Computed values

DFT-LDA run on NbW2MoSe8 (P3m1, No. 156), substitutional N on the Se site (NSe) (site 4 of 8), 1/24 substitution finished: electronic density of states near the Fermi level (within about 0.4 eV) = 0.267 states/eV per atom
AM05 run on TiVGeSi3 (C2, No. 5) (remark: doubtful: it includes the strain energy of another functional's geometry) finished: ΔHf = -0.58 eV/atom
DFT-LDA run on Sc2BC2 (I4/mmm, No. 139), (110) facet, film thickness 9.4 Å finished: E_vac − EF = 3.64 eV
HSEsol run on BiRuO3 (R3c) finished: calculated E_gap = 0.00 eV
DFT-LDA run on Ga2Al3AsSb4 (Imm2, No. 44), (100) facet, film thickness 8.7 Å finished: CBM depth below vacuum = 4.22 eV
DFT-LDA run on PbBr2 (lead(II) bromide) (P6_3mc, No. 186), two-dimensional (2D) nanosheet, 2-layer finished: energy of cleavage = 0.13 J m-2
MEAM (force field) run on CsCl-type cobalt aluminide, (110) facet, film thickness 9.9 Å finished: surface formation energy = 1.77 J m-2
HSE06@PBE run on scheelite-type silver perrhenate, (001) facet, film thickness 8.5 Å finished: CBM depth below vacuum = 4.75 eV
DFT (PBE) run on Li2ZnGe (F-43m, No. 216) (remark: doubtful) finished: electronic density of states near the Fermi level (within about 0.2 eV) = 0.031 states/eV per atom
hybrid DFT (HSE06) run on Ca3CdO4 (P4/mmm, No. 123) finished: calculated direct gap Eg,dir = 3.699 eV
BLYP run on LiBiHf2O6 (R3), Na substituting for Li, 1 in 4 finished: calculated largest spacing between adjacent energy levels near the Fermi level = 3.180 eV, calculated occupied-unoccupied gap = 3.180 eV
DFT (PBE) run on InCl (indium(I) chloride), (001)-cut slab, thickness ~9 Å, Au replacing the outermost In atoms finished: calculated direct gap Eg,dir = 2.866 eV